Simulation summary

cubic OsAl [Pm-3m, cubic], vacancy-mediated beryllium diffusion, substitutional on the Al site, paired with an Al vacancy, chemical potentials limited by the elemental phases or spontaneous vacancy formation, competing compounds neglected; RPBE on r²SCAN geometries (remark: the same calculation in r2SCAN missed its lab check; an upper bound; diffusion in real samples may be far faster); Q with thermal equilibrium vacancies (Os-rich limit): 5.37 eV; Q with thermal equilibrium vacancies (Al-rich limit): 6.10 eV
h-boron nitride, boron-on-nitrogen antisite defect adjacent to a missing nitrogen atom, at the measured lattice, charge 0, spin 1/2, about Cs symmetry, nucleus: B with 2 N at 1.43 to 1.46 Å, 3.56 Å from the atom with the most spin; r²SCAN on HSE06 geometries; ¹¹B quadrupolar coupling constant CQ: 3.61 MHz; Voronoi atomic spin population ρ: 0.020 electrons
bare Ru(0001) surface, one impact of a neutral 25 eV Ar atom, at normal incidence, lateral offsets 1.49 Å and 1.54 Å from two Ru atoms at the top, surface at 0 K, at F_max on the projectile; PBEsol on r²SCAN geometries (remark: not checked against measurements; one trajectory, not a mean); P.E. w.r.t. the resting slab and a non-interacting projectile: 14.98 eV
HfZrO4 (HZO) [P2_1, monoclinic], lithium-on-zirconium substitution, chemically ordered alloy; r2SCAN; Bader charge of the Li atom in charge state +2: 0.90 e; Bader charge of the Li atom in charge state +1: 0.91 e; Bader charge of the Li atom in charge state -1: 0.91 e; Bader charge of the Li atom in charge state -3: 0.92 e
surface obtained by adding 10.6 H atoms per nm² to bare W(110), recoil ejection of WH from the surface, single trajectory, E_recoil = 11.46 eV, whole-group kick of WH (shared ligands counted) outward along the normal, 10 W-W + 2 W-H + 2 H-W anchoring bonds, W depth 1.06 Å below the highest atom, 0.85 nm² cell at 0 K, departing fragment = kicked atoms + attached ligands − anything broken off; r²SCAN molecular dynamics; out-of-plane kinetic energy of the departing fragment at 16.19 fs: 9.94 eV; out-of-plane kinetic energy of the departing fragment at 31.59 fs: 8.06 eV; out-of-plane kinetic energy of the departing fragment at 50.38 fs: 6.33 eV; out-of-plane kinetic energy of the departing fragment at 70.54 fs: 4.47 eV; out-of-plane kinetic energy of the departing fragment at 96.57 fs: 2.92 eV; out-of-plane kinetic energy of the departing fragment at 129.9 fs: 1.73 eV
ZnTe (space group F-43m) doped with 2.8×10²⁰ cm⁻³ Ga occupying 1.56% of the Zn sublattice, periodic impurity array (q = 0), undoped r2SCAN+rVV10 latt. params., w/o SOC; r2SCAN (remark: not checked against measurements; its carriers are neither clearly free nor bound); v_doped/v_undoped (conduction band velocity, supercell folding corrected, at the filling level for one electron per dopant): 0.99; Bloch character of the unfolded conduction band at the filling level for one electron per dopant atom: 92 %; Ga contribution to the conduction band at the energy reached by filling it with one electron per dopant: 0.5 %; site-projected conduction-band weight (replaced atom, before doping, at the level reached with one electron per dopant): 0.8 %
3C-silicon carbide, phosphorus-on-silicon substitution adjacent to a missing carbon atom, 3C polytype, charge +2, spin 1/2, about C3v symmetry, nucleus: Si with 3 C at 1.84 to 1.86 Å, 3.27 Å from the atom with the most spin, mean of 3 alike; DD-PBE0 on HSE06 geometries (remark: the isotropic part lacks core polarization); ²⁹Si isotropic hf coupling (Axx + Ayy + Azz)/3: -36.8 MHz; anisotropic HF interaction constant b for ²⁹Si (defined by A∥ = a + 2b): -7.82 MHz
homogeneous gas reaction in which IrH2F4 and AlH3 swap ligands to yield IrH3F3 and AlH2F; CCSD(T)//ωB97X-D3(BJ) (remark: not checked against measurements; a species has a lower, rearranged form; strong spin-orbit coupling is left out; a species is a high-lying quartet, not what would really form); enthalpy change from reactants to products at 298 K: -121.2 kJ/mol